Computed values

With PBE0-D3(BJ)//ωB97X-D3(BJ), we obtain for the gas-phase dissociative electron attachment e⁻ + GeMe2F2 → GeMeF2 + CH3⁻ (remark: not checked against measurements) a minimum energy thermochemically required for the reaction at 0 K of 3.48 eV.
With PBE0-D3(BJ)//ωB97X-D3(BJ), we obtain for the gas-phase dissociative ionization e⁻ + Mn(MeCp)(CO) → Mn(MeCp) + CO⁺ + 2 e⁻ (remark: not checked against measurements) a minimum energy thermochemically required for the reaction at 0 K of 14.79 eV.
With B2GP-PLYP-D3(BJ)//ωB97X-D3(BJ), we obtain for the gas-phase dissociative ionization e⁻ + SnMe3(NEt2) → SnMe3⁺ + NEt2 + 2 e⁻ (remark: not checked against measurements) a minimum energy thermochemically required for the reaction at 0 K of 9.04 eV.
With B2GP-PLYP-D3(BJ)//ωB97X-D3(BJ), we obtain for the gas-phase dissociative ionization e⁻ + Ta(NtBu)F3 → Ta(NtBu)F2⁺ + F + 2 e⁻ (remark: not checked against measurements) a minimum energy thermochemically required for the reaction at 0 K of 14.25 eV.
With r2SCAN-D4//ωB97X-D3(BJ), we obtain for the gas-phase dissociative electron attachment e⁻ + GaMe2(CH2Ph) → GaMe(CH2Ph) + CH3⁻ (remark: not checked against measurements) a minimum energy thermochemically required for the reaction at 0 K of 3.05 eV.
Calculations on the gas-phase ion-pair formation e⁻ + MeOCH2CH2OMe → CH3OCH2CH2O⁺ (as loosely held pieces) + CH3⁻ + e⁻ (parent molecule: 1,2-dimethoxyethane) with CCSD(T)//ωB97X-D3(BJ) (remark: not checked against measurements) yield a minimum energy thermochemically required for the reaction at 0 K of 9.03 eV.
Calculations on F⁻ formation from gaseous C6F14 by electron-induced ion-pair dissociation, leaving a rearranged CF3CFCF2CF2CF2CF3⁺ fragment (parent molecule: perfluorohexane) with r2SCAN-D4//ωB97X-D3(BJ) (remark: not checked against measurements) yield a minimum energy thermochemically required for the reaction at 0 K of 10.85 eV.
With CCSD(T)//ωB97X-D3(BJ), we obtain for dissociative electron capture by gaseous SeOCl2 to give SeOCl⁻ and atomic chlorine (remark: not checked against measurements; a ground state's spin is unsure) a minimum energy thermochemically required for the reaction at 0 K of 0.09 eV.
Calculations on the gas-phase dissociative electron attachment e⁻ + AlMeBr → AlBr⁻ + CH3 with r2SCAN-D4//ωB97X-D3(BJ) (remark: not checked against measurements) yield a minimum energy thermochemically required for the reaction at 0 K of 1.16 eV.
Calculations on e + ZrCl3 → Cl + ZrCl2+ + 2e (dissociative ionization, gas phase) with r2SCAN-D4//ωB97X-D3(BJ) (remark: not checked against measurements) yield a minimum energy thermochemically required for the reaction at 0 K of 12.49 eV.
Calculations on the gas-phase dipolar dissociation e⁻ + Ir(CO)2(NO) → Ir(CO)2⁻ + NO⁺ + e⁻ with r2SCAN-D4//ωB97X-D3(BJ) (remark: not checked against measurements) yield a minimum energy thermochemically required for the reaction at 0 K of 9.92 eV.
With ωB97M-V//ωB97X-D3(BJ), we obtain for the gas-phase ion-pair formation e⁻ + HfF(NMe2)2 → Hf(NMe2)2⁺ + F⁻ + e⁻ (remark: not checked against measurements) a minimum energy thermochemically required for the reaction at 0 K of 9.19 eV.
Calculations on the gas-phase dissociative ionization e⁻ + ZrOI2 → ZrOI + I⁺ + 2 e⁻ with B2GP-PLYP-D3(BJ)//ωB97X-D3(BJ) (remark: not checked against measurements; includes a large, rough spin-orbit shift) yield a minimum energy thermochemically required for the reaction at 0 K of 14.03 eV.
With r2SCAN-D4//ωB97X-D3(BJ), we obtain for the gas-phase dissociative electron attachment e⁻ + SiMeCl3 → SiCl3⁻ + CH3 (remark: not checked against measurements) a minimum energy thermochemically required for the reaction at 0 K of 0.98 eV.
With B2GP-PLYP-D3(BJ)//ωB97X-D3(BJ), we obtain for the gas-phase dissociative ionization e⁻ + BMe2(OEt) → BMe(OEt) + CH3⁺ + 2 e⁻ (remark: not checked against measurements) a minimum energy thermochemically required for the reaction at 0 K of 14.04 eV.
Calculations on the gas-phase DEA reaction IrO2Cl + e⁻ → IrOCl + O⁻ with CCSD(T)//ωB97X-D3(BJ) (remark: not checked against measurements; some of this molecule's thresholds have a large triples correction; spin-contaminated) yield a minimum energy thermochemically required for the reaction at 0 K of 3.44 eV.
Calculations on the gas-phase ion-pair formation e⁻ + Mg(iPr-amd)2 → Mg(iPr-amd)⁺ + iPr-amd⁻ + e⁻ (iPr-amd: N,N'-diisopropylacetamidinato) with PBE0-D3(BJ)//ωB97X-D3(BJ) (remark: not checked against measurements) yield a minimum energy thermochemically required for the reaction at 0 K of 8.37 eV.
Calculations on the gas-phase dissociative ionization e⁻ + Sn(tBu)(NMe2) → Sn(tBu)⁺ + NMe2 + 2 e⁻ with B2GP-PLYP-D3(BJ)//ωB97X-D3(BJ) (remark: not checked against measurements) yield a minimum energy thermochemically required for the reaction at 0 K of 9.20 eV.
With PBE0-D3(BJ)//ωB97X-D3(BJ), we obtain for the gas-phase ion-pair formation e⁻ + InBr3(PMe3) → InBr3⁻ + PMe3⁺ + e⁻ (remark: not checked against measurements) a minimum energy thermochemically required for the reaction at 0 K of 6.66 eV.
Calculations on the ionizing collision of an electron with a free NbF3 molecule producing NbF2 + F⁺ + 2e with B2GP-PLYP-D3(BJ)//ωB97X-D3(BJ) (remark: not checked against measurements; a ground state's spin is unsure) yield a minimum energy thermochemically required for the reaction at 0 K of 23.05 eV.
Calculations on the gas-phase ion-pair formation e⁻ + InMe3(C2H4) → InMe3⁻ + C2H4⁺ + e⁻ with PBE0-D3(BJ)//ωB97X-D3(BJ) (remark: not checked against measurements) yield a minimum energy thermochemically required for the reaction at 0 K of 10.24 eV.
Calculations on the gas-phase dissociative electron attachment e⁻ + GaH2(SiMe3) → GaH2⁻ + SiMe3 with r2SCAN-D4//ωB97X-D3(BJ) (remark: not checked against measurements) yield a minimum energy thermochemically required for the reaction at 0 K of 1.66 eV.
With B2GP-PLYP-D3(BJ)//ωB97X-D3(BJ), we obtain for the gas-phase dissociative ionization e⁻ + HfBr(NMe2) → Hf(NMe2) + Br⁺ + 2 e⁻ (remark: not checked against measurements; includes a large, rough spin-orbit shift; the spin-orbit correction may lower a closed shell slightly too much) a minimum energy thermochemically required for the reaction at 0 K of 16.31 eV.
Calculations on the gas-phase dipolar dissociation e⁻ + ZrCl4(PH3) → ZrCl4⁻ + PH3⁺ + e⁻ with r2SCAN-D4//ωB97X-D3(BJ) (remark: not checked against measurements) yield a minimum energy thermochemically required for the reaction at 0 K of 8.54 eV.